DFT results

## GaN in the NaCl (B1) structure containing 50% yttrium on the metal sites, zero pressure, one Ga24Y24N48 SQS
LDA results
remark: not checked against measurements
a-axis length: 4.620 Å

## Ruddlesden-Popper Sr2TiO4 with 1 Ca for Sr in 4 formula units, stress-free, space group Cm, the ideal Ruddlesden-Popper cell's axes a ≤ b
PBEsol results
remark: not checked against measurements
unit-cell dimension a: 3.868 Å
lattice parameter b: 3.871 Å
c: 12.400 Å
formula-unit volume: 92.84 Å³
average cation–anion–cation bond angle between linked octahedra: 177.5 degrees
max(abs(α − 90°), abs(β − 90°), abs(γ − 90°)): 0.1 degrees